Q: What does LAK on r2SCAN geometries give for an O atom (bonded to 1 In, 1 Ga and 1 Zn; 3.20 Å from the defect) at interstitial H (charge -1; as H on metal; nearest metals In at 1.7 Å, Zn at 2.5 Å, Ga at 2.7 Å, Ga at 2.7 Å and Ga at 3.6 Å) in amorphous InGaZnO4 cooled from the melt at 3 K/ps (remark: such values missed their lab check; a learned potential made the glass; usually not the lowest form at this charge; includes a lasting rearrangement of the glass)?
A: The ¹⁷O quadrupole coupling constant (C_Q) is 2.94 MHz.